Computed values

1. CdCuO2 (P3m1, no. 156), +1.6% uniaxial strain along [0001]: PBEsol (remark: doubtful) density of states within about 0.2 eV of the Fermi level 0.643 states/eV per atom, largest spin moment on one atom 0.456 μB
2. CoZnTe2 (P-3m1), +1.5% uniaxial strain along [11-20]: RPBE density of states within about 0.2 eV of the Fermi level 0.750 states/eV per atom, mean Fermi velocity 3.971 10⁵ m/s, energy relative to the unstrained cell 1.222 meV/atom, uniaxial stress, positive in tension 1.223 GPa
3. C15 Co2Ta: PBE density of states within about 0.2 eV of the Fermi level 1.417 states/eV per atom, spin polarisation near the Fermi level -23.94 %, largest spin moment on one atom 0.373 μB
4. MoP3TaW (P3m1, no. 156), +4.5% uniaxial strain along [0001], other dimensions held: LDA (remark: doubtful: the k-mesh, or the interpolation on it, may be too coarse) density of states within about 0.2 eV of the Fermi level 0.454 states/eV per atom
5. B2 CoTi (Pm-3m, no. 221), -1.5% uniaxial strain along [111]: PBE (remark: doubtful) density of states within about 0.2 eV of the Fermi level 1.428 states/eV per atom, mean Fermi velocity 3.097 10⁵ m/s, energy relative to the unstrained cell 1.507 meV/atom, uniaxial stress, positive in tension -2.487 GPa
6. LiMg (Pm-3m, no. 221), on the lattice of MgAg: PBEsol density of states within about 0.2 eV of the Fermi level 0.389 states/eV per atom, mean Fermi velocity 9.059 10⁵ m/s, shear modulus (Hill average) 22.94 GPa, Young's modulus (Hill average) 57.95 GPa, elastic constant C11 56.54 GPa, elastic constant C12 32.97 GPa
7. Ag3Cd3Sn2 (Pmm2, no. 25), +0.75% shear strain between [001] and [100]: PBEsol density of states within about 0.2 eV of the Fermi level 0.319 states/eV per atom, energy relative to the unstrained cell 0.046 meV/atom, shear stress 0.112 GPa
8. ReSe4W (P-6m2, no. 187): r2SCAN+rVV10 density of states within about 0.2 eV of the Fermi level 0.369 states/eV per atom, spin polarisation near the Fermi level 72.70 %, largest spin moment on one atom 0.871 μB
9. Ba2Bi (I4/mmm), +1% biaxial strain in the (001) plane: PBE density of states within about 0.2 eV of the Fermi level 0.597 states/eV per atom, energy relative to the unstrained cell 0.952 meV/atom, mean in-plane stress, positive in tension 0.370 GPa
10. CoIr2Ru (C2/m, no. 12), -0.8% biaxial strain in the (001) plane: WC density of states within about 0.2 eV of the Fermi level 1.168 states/eV per atom, mean Fermi velocity 4.174 10⁵ m/s, spin polarisation near the Fermi level -4.33 %, largest spin moment on one atom 1.092 μB
11. AlC2Mn2 (Cmmm, no. 65), on the lattice of Mn2AlB2: PBEsol density of states within about 0.2 eV of the Fermi level 0.517 states/eV per atom, spin polarisation near the Fermi level 18.06 %, largest spin moment on one atom 1.389 μB
12. GaSb (R-3m, no. 166), at 2 GPa: PBEsol density of states within about 0.2 eV of the Fermi level 0.502 states/eV per atom, mean Fermi velocity 13.30 10⁵ m/s, elastic constant C11 84.04 GPa, elastic constant C12 65.38 GPa, elastic constant C13 53.82 GPa, elastic constant C33 89.92 GPa
13. alpha-OTi, -1% biaxial strain in the (001) plane: GFN1-xTB (tight binding) (remark: doubtful: it relaxed to a cell whose proportions differ from the given one's by over 8%) density of states within about 0.2 eV of the Fermi level 1.284 states/eV per atom, energy relative to the unstrained cell 1.262 meV/atom, mean in-plane stress, positive in tension -1.990 GPa
14. MoW4 (I4/mmm, no. 139): SCAN density of states within about 0.2 eV of the Fermi level 0.449 states/eV per atom
15. InSb (P4/mmm): RPBE density of states within about 0.2 eV of the Fermi level 0.538 states/eV per atom, mean Fermi velocity 9.151 10⁵ m/s
16. C2ScTlZn (P-4m2, no. 115): revPBE (remark: doubtful) density of states within about 0.2 eV of the Fermi level 0.222 states/eV per atom